{"formula": "Si(100)-(2×1) with the dangling bond of each dimer atom saturated by H", "case": "band of the N-C stretch of CH2 bonded to C and N (mixed with the N-C stretch of CH3 bonded to N; skeletal bend at Hf bonded to three N and Si; the higher in wavenumber of 2 such; 3 modes per cell) at the reacting site after the step Si-H* + Hf(NEtMe)4 → Si-Hf(NEtMe)3* + HNEtMe, 1.2 nm² per periodic cell", "xc": "r2SCAN+rVV10", "remark": "the product may have lower forms", "mean length of the bonds involved in the stretch [Å]": 1.453, "bond-parallel Cartesian force constant k∥ between the two bonded atoms [eV/Å²]": 19.0, "contrib. of named motion to band [%]": 24}
{"formula": "α-cristobalite SiO2(101) with 4.9 single silanols per nm²", "case": "band of the O-H stretch of weakly hydrogen-bonded OH bonded to Si (the higher in wavenumber of 2 such; one mode per cell) at the reacting site before the step Hf-O-H* + ZrCl4 → Hf-O-ZrCl3* + HCl (earlier: HfCl4 binds at O-H and loses Cl as HCl, then H2O replaces the grafted group's Cl with OH, releasing HCl (three times)), 1.6 nm² cell", "xc": "r2SCAN+rVV10", "mean length of the bonds involved in the stretch [Å]": 0.966, "bond-parallel Cartesian force constant k∥ between the two bonded atoms [eV/Å²]": 48.3, "dHB(H···O) [Å]": 2.46}
{"formula": "(0001) surface of β-Si3N4 bearing 6.0 NH2 and 6.0 NH per square nanometer", "case": "band of the antisymmetric N-H stretch of hydrogen-bonded NH2 bonded to Si (one mode per cell) at the reacting site after the step N-H* + Hf(NEtMe)4 → N-Hf(NEtMe)3* + HNEtMe, 1.5 nm² per periodic cell", "xc": "rev-vdW-DF2", "remark": "the product may have lower forms", "mean length of the bonds involved in the stretch [Å]": 1.020}
{"formula": "clean Ge(100)-p(2×2) with buckled dimers", "case": "band of the Hf-Cl stretch of Cl bonded to Hf (2 modes per cell) at the reacting site after the step HfCl4 → HfCl3* + Cl*, 1.3 nm² per periodic cell", "xc": "r2SCAN+rVV10", "remark": "the product may have lower forms", "mean length of the bonds involved in the stretch [Å]": 2.296, "bond-parallel Cartesian force constant k∥ between the two bonded atoms [eV/Å²]": 15.7}
{"formula": "zinc-blende ZnS(110), with one H2S for each top Zn, a third of them split into SH and H", "case": "band of the S-H stretch of SH bonded to Zn (mixed with the S-H stretch of SH2 bonded to Zn; the higher in wavenumber of 2 such; one mode per cell), 1.2 nm² cell", "xc": "rev-vdW-DF2", "mean length of the bonds involved in the stretch [Å]": 1.359}
{"formula": "hydroxylated (-111) surface of monoclinic HfO2 with 2.3 terminal OH/nm² and 2.3 bridging OH/nm²", "case": "band of the antisymmetric Hf-O stretch of O bonded to three Hf (mixed with the bend of OH bonded to two Hf; skeletal bend at Hf bonded to seven O; one mode per cell) at the reacting site after the step O-HfCl3* + H2O → O-HfCl2(OH)* + HCl (earlier: HfCl4 binds at O-H and loses Cl as HCl), 1.3 nm² per periodic cell", "xc": "PBEsol", "remark": "the product may have lower forms", "mean length of the bonds involved in the stretch [Å]": 2.008}
{"formula": "clean Si0.5Ge0.5(001)-2×1", "case": "band of the antisymmetric Si-Cl stretch of Cl bonded to Si (one mode per cell) at the reacting site after the step SiH2Cl2(g) → SiHCl2* + H* (at the two atoms of one dimer (bare Si and bare Si)), 2.5 nm² per periodic cell", "xc": "rev-vdW-DF2", "remark": "the product may have lower forms", "mean length of the bonds involved in the stretch [Å]": 2.075}
{"formula": "AlN(10-10) passivated with one NH2 group on every outermost Al and one H atom on every outermost N", "case": "band of the Al-N stretch of NH2 bonded to Al (mixed with the motion of the slab's own bonds; 2 modes per cell) at the reacting site before the step N-H* + HfCl4 → N-HfCl3* + HCl, 0.9 nm² per periodic cell", "xc": "rev-vdW-DF2", "mean length of the bonds involved in the stretch [Å]": 1.844}
{"formula": "Mo(110), with half a layer of O in threefold hollows (2×1)", "case": "band of the antisymmetric Mo-O stretch of O bonded to three Mo (the higher in wavenumber of 2 such; 8 modes per cell), 1.1 nm² per periodic cell", "xc": "rev-vdW-DF2", "mean length of the bonds involved in the stretch [Å]": 2.052}